Simulation summary

We ran r2SCAN+rVV10 on a surface Ti atom (bonded to 9 Ti, and to O of the adsorbate; level with the adsorbate-free surface's top heavy atom; one of 6 alike) beside reacted RuO4 (split into ORu (on Ti) and 3 × O (on Ti)) on bare Ti(0001) (coverage 0.84 per nm²) (remark: other products may be lower) and found that its Ti-Ti bond length (min) is 2.77 Å, its longest Ti–Ti bond length is 3.11 Å and its surface–adsorbate Ti–O bond length is 1.93 Å.